Simulation summary

1. K1 S2 Sb1 [C2/c]: r2SCAN+rVV10, averaged at 300 K average hole effective mass 0.85 m0